First-principles data

S3SeVW (P3m1), under 8 GPa pressure by r2SCAN+D3(BJ) → density of states N(E) averaged over approximately EF ± 0.4 eV 0.193 states/eV per atom, DOS spin polarization near EF -49.19 %, largest local magnetic moment (spin contribution) 0.845 Bohr magnetons
Ti4RuFe3 (I4/mmm) by DFT (PBEsol) (remark: doubtful: the average over energy may be far from the value at the Fermi level itself, and can even change the other way) → density of states N(E) averaged over approximately EF ± 0.4 eV 0.469 states/eV per atom
Ba3CuFe2O8 (Pmmm) by optB88-vdW → density of states N(E) averaged over approximately EF ± 0.4 eV 0.297 states/eV per atom, DOS spin polarization near EF -33.27 %, largest local magnetic moment (spin contribution) 2.941 Bohr magnetons
Al3Cu12Ti (Fmm2), uniaxial strain ε = +1% along [100] by DFT (r2SCAN) → density of states N(E) averaged over approximately EF ± 0.4 eV 0.299 states/eV per atom, strain energy per atom 0.826 meV/atom, σ (uniaxial, tension positive) 2.326 GPa
Bi3La4Te (P2/c), +1% (100) biaxial strain by DFT (r2SCAN) → density of states N(E) averaged over approximately EF ± 0.4 eV 0.358 states/eV per atom, strain energy per atom 1.738 meV/atom, average in-plane stress (tensile positive) 0.760 GPa
AsCuSe4 (I41md) by DFT (PBEsol) → density of states N(E) averaged over approximately EF ± 0.4 eV 0.770 states/eV per atom, structural energy difference relative to the C2/m form 213.8 meV/atom
C2GeSc3 (P63/mmc) by DFT (PBEsol) → density of states N(E) averaged over approximately EF ± 0.4 eV 0.581 states/eV per atom
Ag2CoSc3 (Cmmm) by DFT (LDA) → density of states N(E) averaged over approximately EF ± 0.4 eV 0.769 states/eV per atom